Computed values

We ran r2SCAN on monoclinic CoMn2Ti2S8 (C2/m, no. 12) (at 300 kelvin) and found that its median MFP of heat-carrying phonons is 18 nm, its v_median of heat-carrying phonons is 2.9 km/s and its median relaxation time of heat-carrying phonons is 5.6 ps.
When RuP2O7 (P-1) (at 600 K) is calculated with r2SCAN, the median MFP of heat-carrying phonons is 21 nm, the v_median of heat-carrying phonons is 3.5 km/s and the median relaxation time of heat-carrying phonons is 4.9 ps.
We ran r²SCAN+rVV10 on monoclinic La4N2Te2Se (C2/m, no. 12) (at 600 kelvin) and found that its median MFP of heat-carrying phonons is 7.4 nm, its v_median of heat-carrying phonons is 2.0 km/s and its median relaxation time of heat-carrying phonons is 4.4 ps.
We ran r²SCAN+U+rVV10 on rhombohedral nickel bromide (R-3m, no. 166) (at 600 kelvin) and found that its median MFP of heat-carrying phonons is 9.7 nm, its v_median of heat-carrying phonons is 2.2 km/s and its median relaxation time of heat-carrying phonons is 4.1 ps.
We ran r²SCAN+U on triclinic Bi2FePd3O8 (P-1, no. 2) (at 600 kelvin) and found that its median MFP of heat-carrying phonons is 13 nm, its v_median of heat-carrying phonons is 2.2 km/s and its median relaxation time of heat-carrying phonons is 5.9 ps.
We ran r2SCAN on type-II clathrate Si (Fd-3m) (at 300 K) and found that its median MFP of heat-carrying phonons is 670 nm, its v_median of heat-carrying phonons is 4.7 km/s and its median relaxation time of heat-carrying phonons is 150 ps.
When tetragonal tantalum dioxide (I4_1/a, no. 88) (at 600 kelvin) is calculated with r2SCAN, the median MFP of heat-carrying phonons is 10 nm, the v_median of heat-carrying phonons is 2.7 km/s and the median relaxation time of heat-carrying phonons is 2.9 ps.
We ran r2SCAN on triclinic CuPtF6 (P-1, no. 2) (at 300 kelvin) and found that its median MFP of heat-carrying phonons is 14 nm, its v_median of heat-carrying phonons is 1.9 km/s and its median relaxation time of heat-carrying phonons is 6.4 ps.
We ran r2SCAN on monoclinic CrOSe (C2/m, no. 12) (at 300 kelvin) and found that its median MFP of heat-carrying phonons is 100 nm, its v_median of heat-carrying phonons is 3.0 km/s and its median relaxation time of heat-carrying phonons is 35 ps.
We ran r²SCAN+rVV10 on trigonal Ba3Bi2 (P-3m1, no. 164) (at 600 kelvin) and found that its median MFP of heat-carrying phonons is 8.6 nm, its v_median of heat-carrying phonons is 1.4 km/s and its median relaxation time of heat-carrying phonons is 5.3 ps.
We ran r²SCAN+rVV10 on tetragonal magnesium indium telluride (I-4, no. 82) (at 300 kelvin) and found that its median MFP of heat-carrying phonons is 62 nm, its v_median of heat-carrying phonons is 1.5 km/s and its median relaxation time of heat-carrying phonons is 38 ps.
When monoclinic Cu4FeGe2S7 (C2, no. 5) (at 300 kelvin) is calculated with r2SCAN, the median MFP of heat-carrying phonons is 170 nm, the v_median of heat-carrying phonons is 2.9 km/s and the median relaxation time of heat-carrying phonons is 57 ps.
We ran r2SCAN on arsenopyrite-type RuAsS (at 600 kelvin) and found that its median MFP of heat-carrying phonons is 51 nm, its v_median of heat-carrying phonons is 3.6 km/s and its median relaxation time of heat-carrying phonons is 12 ps.
When Ce3CdAlS7 (P63) (at 300 K) is calculated with r2SCAN, the median MFP of heat-carrying phonons is 36 nm, the v_median of heat-carrying phonons is 2.3 km/s and the median relaxation time of heat-carrying phonons is 13 ps.
When KPr(SO4)2 (P-1) (at 300 K) is calculated with r2SCAN, the median MFP of heat-carrying phonons is 10 nm, the v_median of heat-carrying phonons is 2.4 km/s and the median relaxation time of heat-carrying phonons is 3.5 ps.
We ran r2SCAN on tetragonal BaAg2O4 (I4_1/a, no. 88) (at 600 kelvin) and found that its median MFP of heat-carrying phonons is 33 nm, its v_median of heat-carrying phonons is 2.3 km/s and its median relaxation time of heat-carrying phonons is 12 ps.